1. 6-atom Bi cluster on H-terminated Ru(0001), H in fcc sites at full monolayer coverage, lowest heaped or upright form: r2SCAN+rVV10 shortest Bi-Bi distance within the cluster 3.00 Å, shortest distance to a surface H atom 2.40 Å, net Bader charge on the cluster 1.28 e, net Hirshfeld spin moment on the cluster 0.0 μB, adhesion energy against the free cluster frozen in this shape (positive if bound) 5.50 eV
2. Bi_3/(2×1)-O/W(110) (θ_O = 0.5 ML, O at 3-fold hollow sites), lowest flat-lying form: r2SCAN+rVV10 shortest Bi-Bi distance within the cluster 3.02 Å, shortest distance to a surface W atom 2.80 Å, net Bader charge on the cluster 0.15 e, net Hirshfeld spin moment on the cluster 0.0 μB, adhesion energy against the free cluster frozen in this shape (positive if bound) 6.51 eV